Computed values

[PBEsol] Ag2ZnZr [Fm-3m]: ΔEf = -0.12 eV per atom
[PET-OMAD-S (machine-learned potential)] Pb3SnTe4 [Pm-3m]: ΔEf = -0.35 eV per atom
[vdW-DF-C09] rock-salt NTi: ΔEf = -2.27 eV per atom; vs observed: formation enthalpy = -338 kJ/mol (cubic, 298 K)
[LAK] PbS3Ti [P4mm]: ΔEf = -1.14 eV per atom
[PBE] AlNbC2 [R-3m]: ΔEf = -0.08 eV per atom
[r2SCAN] Hg2Se3Zn [P3m1]: ΔEf = -0.41 eV per atom
[PBEsol] C2MoW [P-6m2]: ΔEf = -0.24 eV per atom
[SevenNet-0 (machine-learned potential)] ZrRuNiSi2 [I-4m2]: ΔEf = -0.81 eV per atom
[r2SCAN] AsMo2Sb [P-6m2]: ΔEf = 0.00 eV per atom
[LAK] Mg3PbS4 [Pm-3m]: ΔEf = -1.23 eV per atom
[PBEsol] NaCl-type CdS: ΔEf = -0.57 eV per atom; vs observed: CdS (α (hexagonal), P63mc): formation enthalpy = -162 kJ/mol, or -0.84 eV/atom (298 K)
[PBE] C2SiTi [P-4m2]: ΔEf = -0.14 eV per atom
[PET-MAD-S 1.6 (machine-learned potential)] Al2C2Nb3W [P3m1]: ΔEf = -0.47 eV per atom
[PBEsol] CNi3 [P6322]: ΔEf = 0.01 eV per atom; vs observed: CNi3 (R-3c): formation enthalpy = 38.5 kJ/mol (298 K)
[PET-OMAD-S (machine-learned potential)] CdBeSSe [P3m1]: ΔEf = -0.60 eV per atom
[PET-OMAD-S (machine-learned potential)] CuPt3 [P-6m2]: ΔEf = -0.05 eV per atom